Simulation summary

bare TiN(100), reaction Mo(MeCp)(CO)2(NO) → O* + C8H7MoNO2* (Mo(MeCp)(CO)2(NO) = dicarbonyl(methylcyclopentadienyl)(nitrosyl)molybdenum) at a full inhibitor layer of acetic acid (bound by AcOH → C2H3O2* + ½ H2; 5.6 per nm²), less one molecule per cell,, 1.78 nm² cell / r2SCAN+rVV10 / reacting N-O distance at the transition state: 1.68 Å / reacting N-Ti distance at the transition state: 2.14 Å / reacting O-Ti distance at the transition state: 1.77 Å